DFT results

Formula	System	Method	Quadrupolar coupling constant CQ for nitrogen-14 [MHz]	Voronoi atomic spin population ρ [electrons]
w-AlN	Ca–Ga defect pair (CaAl–GaAl), charge +1, spin 1, about C1 symmetry, nucleus: N with 3 Al at 1.91 to 1.94 Å and 1 Ca at 2.23 Å, 3.75 Å from the atom with the most spin	r²SCAN on HSE06 geometries	4.67	0.688
β-Si3N4	Nb at the Si position (NbSi), charge -1, spin 1, about Cs symmetry, nucleus: N with 2 Si at 1.69 Å and 1 Nb at 2.13 Å, 2.13 Å from the atom with the most spin	r²SCAN on HSE06 geometries	-1.45	0.067